{"formula": "cubic ordered BaHf0.5Zr0.5O3", "sg": "#225", "case": "at 5 GPa", "xc": "DFT-PBEsol", "volume [Å³ per atom]": 14}
{"formula": "rhombohedral YScIn2N4", "sg": "#166", "xc": "DFT-r2SCAN", "volume [Å³ per atom]": 13}
{"formula": "tetragonal TaAgCo2", "sg": "#123", "xc": "DFT (LDA)", "volume [Å³ per atom]": 13}
{"formula": "RuPtAl2", "sg": "P4/mmm", "xc": "DFT-r2SCAN", "resistivity times mean free path, ρλ (along c) [10⁻¹⁶ Ω m²]": 17.98}